Simulation summary

When CsHf6O2N7 (No. 12) is calculated with r2SCAN+rVV10, the B_0 is 79 GPa.
When the (010) surface plane of Zr36O37 (No. 38) is calculated with r²SCAN, the surface formation energy is 2.2 J/m².
When BeTa12Mo11O48 (No. 42) is calculated with r2SCAN+U, the mean atomic volume is 12 Å^3/atom.
We ran r²SCAN on TaOsIrZn (P42/mmc) and found that its mass per unit volume is 17.62 g cm⁻³, its energy above the convex hull of competing phases is 6 meV per atom, its atomisation energy per atom is 6.62 eV/atom and its DOS at the Fermi level is 0.18 per eV per atom.